1. orthorhombic Cs3Cl2Br (Immm), ε_[100] = -2.4%, uniaxial: GGA-PBEsol me* 0.39 m₀
2. orthorhombic Zn2Cd2MgTe5 (Imm2): rSCAN me* 0.12 m₀